Simulation summary

B6P in R-3m, +2.4% (0001) biaxial strain / vdW-DF-C09 / computed smallest direct gap 2.397 eV
AlBN2 in Pm, +5.4% shear strain between [010] and [100] / PBEsol on HSE06 bands + spin-orbit coupling / orientation-averaged electron mobility at 300 K 139.8 cm²/Vs
NTaV in P4/nmm / PET-OMAD-S (machine-learned potential) / elastic tensor component C44 129.5 GPa / ν (Hill average) 0.260 / polycrystalline P-wave velocity 6.283 km s⁻¹ / polycrystalline transverse sound velocity 3.580 km s⁻¹ / elastic Debye temperature θD 527.3 K
HgMgS2 in P-4m2, -1% [001] uniaxial strain / GW (G0W0@PBE) / computed band-gap energy 1.97 eV